Simulation summary

Cd2STe (space group No. 160), Te(S)⁰ defect, 28-atom cell, from the pure elements
functional: DFT (PBEsol)
defect formation energy: 0.4 eV

α-ThSi2-type lanthanum disilicide (space group No. 141), Si(i)⁰ defect, 30-atom cell, La-rich
functional: DFT (PBEsol)
defect formation energy: 4.1 eV

TiNbAl6 (space group Cmmm), neutral Al-on-Ti antisite, 32-atom cell, from the pure elements
functional: DFT (PBEsol)
defect formation energy: 2.5 eV

HfZrTi4N6 (space group No. 12), Hf(Ti)⁰ defect (site 1 of 2), 24-atom cell, from the pure elements
functional: DFT (r2SCAN)
remark: doubtful
defect formation energy: 0.2 eV

HfGeO4 (space group Cmmm), neutral O interstitial, 24-atom cell, from the pure elements
functional: MACE-MPA-0+D3(BJ) (machine-learned potential)
defect formation energy: 1.4 eV

Ti3CN2 (space group No. 164), V(Ti)⁰ defect (next to 6 N), 24-atom cell, from the pure elements
functional: DFT (PBE)
defect formation energy: 4.0 eV

WTaO4 (space group P-421m), neutral Ta vacancy, 24-atom cell, from the pure elements
functional: DFT (r2SCAN)
defect formation energy: 3.3 eV

FePdSi4 (space group No. 166), V(Pd)⁰ defect, 24-atom cell, from the pure elements
functional: DFT (PBEsol)
defect formation energy: 2.9 eV

HfSnS3Se (space group No. 156), V(S)⁰ defect (site 2 of 3), 24-atom cell, from the pure elements
functional: r2SCAN+rVV10
remark: doubtful: it includes the strain energy of another functional's geometry
defect formation energy: 4.6 eV

Ga5BP6 (space group P3m1), neutral B-on-Ga antisite (site 2 of 5), 36-atom cell, from the pure elements
functional: MACE-MPA-0 (machine-learned potential)
defect formation energy: 1.2 eV

PbBi4Te7 (space group No. 164), Te(Bi)⁰ defect (site 2 of 2), 36-atom cell, from the pure elements
functional: r2SCAN+D3(BJ)
defect formation energy: 1.6 eV

YSc2InN4 (space group No. 10), In(Sc)⁰ defect (site 1 of 2), 32-atom cell, from the pure elements
functional: PET-OMAD-S (machine-learned potential)
defect formation energy: 4.7 eV

SnGe5Si2 (space group No. 160), Si(Ge)⁰ defect (site 4 of 5), 32-atom cell, from the pure elements
functional: DFT (PBE)
defect formation energy: 0.1 eV

Co3NiSi4 (space group No. 146), V(Si)⁰ defect (next to 6 Co, 1 Ni and 6 Si), 32-atom cell, from the pure elements
functional: MACE-MPA-0 (machine-learned potential)
defect formation energy: 1.5 eV

α-LiH2N (space group No. 82), V(H)⁰ defect (site 1 of 2), 64-atom cell, from the pure elements
functional: PET-OMat-S+D3(BJ) (machine-learned potential)
defect formation energy: 2.4 eV

ZrBeSi (space group No. 194), Be(Si)⁰ defect, 24-atom cell, from the pure elements
functional: DFT (r2SCAN)
remark: doubtful: it includes the strain energy of another functional's geometry
defect formation energy: 1.3 eV

Mg2HgZnO4 (space group No. 38), Zn(Hg)⁰ defect, 32-atom cell, from the pure elements
functional: DFT (PBE)
defect formation energy: -2.6 eV

titanium orthosilicate (space group No. 216), V(Si)⁰ defect, 24-atom cell, from the pure elements
functional: DFT (PBE)
defect formation energy: 16.2 eV

Hg2ZnTe3 (space group No. 5), V(Zn)⁰ defect, 24-atom cell, from the pure elements
functional: DFT (PBEsol)
defect formation energy: 1.5 eV

Pb2ZrTiO6 (space group Pm), neutral Ti interstitial, 30-atom cell, from the pure elements
functional: LAK
remark: doubtful: it includes the strain energy of another functional's geometry
defect formation energy: 2.7 eV

beta-Si3N4 (space group P63/m), neutral N vacancy (site 2 of 2), 42-atom cell, N-rich
functional: DFT (PBE)
remark: doubtful: it includes the strain energy of another functional's geometry
defect formation energy: 5.7 eV

HfSn2GeO8 (space group No. 35), H(i)⁰ defect, 24-atom cell, from the pure elements
functional: RPBE
defect formation energy: 0.5 eV

HfCoNiSi2 (space group No. 119), V(Hf)⁰ defect, 25-atom cell, from the pure elements
functional: DFT (PBEsol)
defect formation energy: 3.9 eV

Co2GeSi (space group No. 4), V(Ge)⁰ defect (next to 7 Co, 3 Ge and 3 Si), 32-atom cell, from the pure elements
functional: PET-OMat-S (machine-learned potential)
defect formation energy: 1.2 eV

Ga5Al2Sb7 (space group No. 44), V(Ga)⁰ defect (site 2 of 3), 28-atom cell, from the pure elements
functional: AM05
remark: doubtful: it includes the strain energy of another functional's geometry
defect formation energy: 2.1 eV

Hf3ZnN (space group Cmcm), neutral Zn interstitial, 30-atom cell, from the pure elements
functional: r2SCAN+rVV10
defect formation energy: 3.1 eV

Ba2NbTiO6 (space group No. 123), O(i)⁰ defect, 30-atom cell, from the pure elements
functional: DFT (PBEsol)
defect formation energy: -0.3 eV

WMo3N4 (space group No. 187), V(N)⁰ defect (next to 6 Mo), 32-atom cell, from the pure elements
functional: PET-MAD-S 1.6 (machine-learned potential)
defect formation energy: 1.5 eV

barium disulfide (space group No. 15), V(Ba)⁰ defect, 24-atom cell, S-rich
functional: DFT (r2SCAN)
defect formation energy: 2.1 eV

Pt2GeSi (space group No. 26), Ge(i)⁰ defect, 32-atom cell, from the pure elements
functional: DFT (PBEsol)
defect formation energy: 3.9 eV

W3MoSe8 (space group P-6m2), neutral Se vacancy (site 1 of 4), 36-atom cell, from the pure elements
functional: MACE-MPA-0+D3(BJ) (machine-learned potential)
defect formation energy: 3.1 eV

Ge7C (space group No. 156), V(C)⁰ defect, 32-atom cell, C-rich
functional: PET-MAD-S 1.6 (machine-learned potential)
defect formation energy: -1.4 eV